{"compound": "cyclo[CCH(O)CH₂CHCHCH](ads) on Ru(101̄1)", "method": "r2SCAN+rVV10//rev-vdW-DF2", "remark": "the same calculation in rev-vdW-DF2 missed its lab check", "ΔE_form with H₂O, CH₄ and H₂ gases as the energy reference [eV]": 5.28}
{"compound": "Cl on O's site in amorphous In-Ga-Zn oxide (In:Ga:Zn = 2:2:1)", "system": "at an O site originally bonded to In at 2.21 Å, In at 2.23 Å, In at 2.29 Å, In at 2.44 Å, Fermi level at the conduction band minimum, against ½Cl2 and ½O2", "method": "r2SCAN", "remark": "a learned potential made the glass; not checked against measurements; one site in one model; in a larger cell the conduction band may take its electrons", "energy of formation for charge state -1 [eV]": 2.63}
{"compound": "MoO(OH)(ads) on the mixed Mo–Si termination of tetragonal MoSi₂(110)", "method": "r2SCAN+rVV10//rev-vdW-DF2", "remark": "the same calculation in rev-vdW-DF2 missed its lab check", "formation energy referenced to solid Mo and gas-phase H₂O and H₂ [eV]": -1.34}
{"compound": "interstitial F in amorphous In-Zn-O with an In/Zn atomic ratio of 5/1", "system": "site of a twofold-coordinated fluoride anion at charge -1, F–Zn and F–In distances of 2.01 and 2.14 Å respectively, Fermi energy at the conduction band edge, with respect to ½F₂", "method": "HSE06", "remark": "a learned potential made the glass; not checked against measurements; one site in one model", "energy of formation for charge state -1 [eV]": -2.46}
{"compound": "cyclo[C(CHCH)CHCHCHCH](ads) on Ir(111)", "method": "r2SCAN+rVV10//rev-vdW-DF2", "remark": "the same calculation in rev-vdW-DF2 missed its lab check", "formation energy relative to CH₄(g) and H₂(g) [eV]": 6.11}
{"compound": "one added water molecule (whole or as two hydroxyls) in amorphous In-Ga oxide (In:Ga = 1:1)", "system": "at a site beside a void where it rests at charge 0 as two hydroxyls, with O bonded to In at 2.15 Å, Ga at 2.19 Å, In at 2.34 Å, and O bonded to In at 2.21 Å, In at 2.29 Å, Fermi level at the conduction band minimum, against water vapour", "method": "HSE06 (relaxed in HSE06)", "remark": "a learned potential made the glass; not checked against measurements, and a related check on crystals missed; without dispersion; one site in one model", "energy of formation for charge state 0 [eV]": -0.87}
{"compound": "SiOC(CH3)(CHC(CH3)(O)) adsorbed on Mo(321)", "method": "RPBE//rev-vdW-DF2", "remark": "the same calculation in rev-vdW-DF2 missed its lab check", "ΔE_form (ref. CH₄(g), H₂O(g), SiH₄(g), H₂(g)) [eV]": 3.47}
{"compound": "one added water molecule (whole or as two hydroxyls) in amorphous In-Ga oxide (In:Ga = 1:5)", "system": "at a site beside a void where it rests at charge 0 as two hydroxyls, with O bonded to Ga at 1.96 Å, Ga at 2.25 Å, In at 2.31 Å, and O bonded to Ga at 1.91 Å, Ga at 1.96 Å, Fermi level at the conduction band minimum, against water vapour", "method": "HISS", "remark": "a learned potential made the glass; not checked against measurements, and a related check on crystals missed; without dispersion; one site in one model", "energy of formation for charge state 0 [eV]": -0.37}